{"compound": "ZrHfO₄", "space_group": "Pc", "system": "Al-N pair (Al_Hf–N_O), polar orthorhombic phase, Hf and Zr in alternate (001) planes, charge +3, spin 1/2, on the O site with 2 Hf and 1 Zr at a mean 2.11 Å, about C1 symmetry, nucleus: O with 1 N at 1.34 Å and 2 Zr at 2.22 to 2.32 Å, 1.34 Å from the atom with the most spin", "method": "r2SCAN on HSE06 geometries", "e²qQ/h for ¹⁷O [MHz]": -12.8, "atomic spin population (Voronoi partitioning) [electrons]": 0.126}
{"compound": "HfSiO4", "space_group": "I41/amd", "system": "Mn on Hf's site, charge -2, spin 5/2, about D2d symmetry, nucleus: Si with 4 O at 1.60 to 1.64 Å, 3.61 Å from the atom with the most spin, mean of 4 alike", "method": "r2SCAN on HSE06 geometries", "atomic spin population (Voronoi partitioning) [electrons]": 0.004}